Calculated properties

Ba2LuTaO6 (Fm-3m) was studied in HSE06, of the electrons alone, at long wavelengths, where its optical index n equals 2.025 and its birefringence Δn equals 0.000. lutetium carbodiimide (R-3c) was studied in r2SCAN, of the electrons alone, at long wavelengths, where its optical index n equals 1.906 and its birefringence Δn equals 0.556. VSbO5 (Cc) was studied in r2SCANh, of the electrons alone, at long wavelengths, where its optical index n equals 2.015 and its birefringence Δn equals 0.183. Within r2SCANh, of the electrons alone, at long wavelengths, GaCdSbS (Pca21) is found to have an optical index n of 2.896 and a birefringence Δn of 0.258. Mo3VFeMgO14 (P1) was studied in HSE06, on the structure from r2SCAN+U, of the electrons alone, at long wavelengths, where its optical index n equals 1.894 and its birefringence Δn equals 0.154. Within r2SCANh, of the electrons alone, at long wavelengths, barium digermanate (P21/c) is found to have an optical index n of 1.795 and a birefringence Δn of 0.110. Within r2SCAN, of the electrons alone, at long wavelengths, YNaP4O12 (C2/c) is found to have an optical index n of 1.625 and a birefringence Δn of 0.022. Al2Zn3Te6 (R3) was studied in r2SCAN, of the electrons alone, at long wavelengths, where its optical index n equals 2.700 and its birefringence Δn equals 0.038. NiMg3O4 (Pm-3m) was studied in HSE06, on the structure from r2SCAN, of the electrons alone, at long wavelengths, where its optical index n equals 1.880 and its birefringence Δn equals 0.000. Within HSE06, of the electrons alone, at long wavelengths, zircon (ZrSiO4) is found to have an optical index n of 1.919 and a birefringence Δn of 0.058. Measurements on it find a refractive index of 1.95 (zircon, average) and a size of the birefringence of 0.06 (zircon, at 589 nm, uniaxial positive). MoO3 (Pbcn) was studied in PBEsol, of the electrons alone, at long wavelengths, where its optical index n equals 2.488 and its birefringence Δn equals 0.576. As measured, MoO3 (Pnma) has a refractive index of 2.3. Within HSE06, on the structure from r2SCAN+U, of the electrons alone, at long wavelengths, Ti2V4O9 (P-3c1) is found to have an optical index n of 3.029 and a birefringence Δn of 1.115. Within HSE06, of the electrons alone, at long wavelengths, terbium chromate(V) (I41/amd) is found to have an optical index n of 2.005 and a birefringence Δn of 0.217. Within HSE06, on the structure from r2SCAN+U, of the electrons alone, at long wavelengths, VMnNaO4 (Pnma) is found to have an optical index n of 1.947 and a birefringence Δn of 0.075. Within HSE06, on the structure from r2SCAN+U+rVV10, of the electrons alone, at long wavelengths, W5Li7O16 (Cm) is found to have an optical index n of 2.095 and a birefringence Δn of 0.337. Within PBEsol, of the electrons alone, at long wavelengths, russellite BWO is found to have an optical index n of 2.531 and a birefringence Δn of 0.043. Within HSE06, on the structure from r2SCAN+U, of the electrons alone, at long wavelengths, tetragonal Cu3YBa2O6 (P4/mmm) is found to have an optical index n of 2.137 and a birefringence Δn of 0.184. SnCrSbO6 (P42nm) was studied in HSE06, on the structure from r2SCAN+U, of the electrons alone, at long wavelengths, where its optical index n equals 2.049 and its birefringence Δn equals 0.129. Within r2SCAN+U, of the electrons alone, at long wavelengths, Ba2S3 (I41md) is found to have an optical index n of 2.213 and a birefringence Δn of 0.058. Within r2SCAN0, of the electrons alone, at long wavelengths, zinc aluminate (R-3) is found to have an optical index n of 1.622 and a birefringence Δn of 0.021. Experimentally, ZnAl2O4 (gahnite (spinel), Fd-3m) has a refractive index of 1.805 (at 589 nm, natural mineral). ZnMn2O4 (I41/amd) was studied in HSE06, on the structure from r2SCAN+U, of the electrons alone, at long wavelengths, where its optical index n equals 2.126 and its birefringence Δn equals 0.254. Experiment gives ZnMn2O4 (I41/amd) a refractive index of 2.35 (hetaerolite, at 589 nm, in the basal plane). Within HSE06, on the structure from r2SCAN+U, of the electrons alone, at long wavelengths, inverse trirutile WCr2O6 is found to have an optical index n of 2.374 and a birefringence Δn of 0.141. CuBa2TeO6 (I4/mmm) was studied in HSE06, on the structure from r2SCAN+U, of the electrons alone, at long wavelengths, where its optical index n equals 2.052 and its birefringence Δn equals 0.104. V4CrFe3O16 (P2/m) was studied in HSE06, on the structure from r2SCAN+U, of the electrons alone, at long wavelengths, where its optical index n equals 2.170 and its birefringence Δn equals 0.060.